Na2PtH6 (space group Fm-3m) was studied in GW (G0W0@PBE), where its computed band gap E_g equals 5.8 eV.
Within PBEsol, B2 AlNi (space group Pm-3m) (+1.5% biaxial strain parallel to (111)) is found to have a computed band gap E_g of 0.0 eV. In the lab, unstrained AlNi (CsCl structure, Pm-3m) shows a band gap of 0 eV (metallic, no gap).
Within GW (G0W0@PBE), HfTi3O8 (space group P2/m) is found to have a computed band gap E_g of 3.5 eV.
Pt4Ni4GeSi7 (space group Pm) (-3.6% (001) biaxial strain, out-of-plane dimension fixed) was studied in PBEsol, where its computed band gap E_g equals 0.0 eV.